crystal & symmetry & system & functional & remark & result \\
\hline
Ga$_{2}$AlP$_{2}$As & P3m1, #156 & - & PET-OMAD-S (machine-learned potential) & - & elastic constant C44 35.97 GPa \\
ScNbSi & Fmmm, #69 & $\mathrm{Al_{Si}}$, 25% Al doping & AM05 & - & density of states within about 0.4 eV of the Fermi level 0.737 states/eV per atom \\
zirconium trialuminide & C2/m, #12 & $\mathrm{Hf_{Zr}}$, 1 out of 8 & SevenNet-0 (machine-learned potential) & - & substitution energy 0.3 eV \\
Au$_{3}$Cu & Pm$\bar{3}$m, #221 & (111) facet, 9.2 Å slab & PBEsol & - & work function 5.1 eV \\
CuFe & R$\bar{3}$m, #166 & (11$\bar{2}$0) facet, 4.9 Å slab & PBEsol & - & density of states within about 0.2 eV of the Fermi level 0.899 states/eV per atom; spin polarisation near the Fermi level -56.31 %; largest spin moment on one atom 2.748 μB \\
W3MoSe8 & Pmm2 & Cl substituting for Se (site 2 of 4), 1 in 16 & PBE+D3(BJ) & doubtful: the cell's symmetry or starting geometry may have kept it from a lower structure & lattice constant a 3.260 Å; lattice constant b 12.73 Å; lattice constant c 5.647 Å; change in volume per atom -1.222 % \\
bismuth iodide & - & free-standing 2D crystal & SCAN & - & electron affinity 3.9 eV \\
PbGeCSi & P3m1, #156 & $\mathrm{Sb_{Ge}}$, 25% Sb doping & r2SCAN & - & density of states within about 0.4 eV of the Fermi level 0.217 states/eV per atom \\
IrCoAl$_{2}$ & P4/mmm, #123 & (110) facet, 6.2 Å slab & PBEsol & - & surface energy 2.4 J/m2 \\
ordered Sn$_{0.5}$Ge$_{0.5}$ & P3m1, #156 & neutral $\mathrm{Va_{Sn}}$ (site 2 of 4), Sn-rich limit, 32-atom supercell & rev-vdW-DF2 & - & formation energy 1.7 eV \\
Cu3Cd3P4 & P-43m & - & SevenNet-0 (machine-learned potential) & - & formation energy 0.0 eV/atom \\
TaNb2N3 & Amm2 & W substituting for Ta, 1 in 5 & PET-OMAD-S (machine-learned potential) & - & substitution energy 1.6 eV \\